First-principles data

With HISS, we obtain for Cu2MnSiSe2Te2 (Fmm2) a volume per atom of 25 Å3/atom.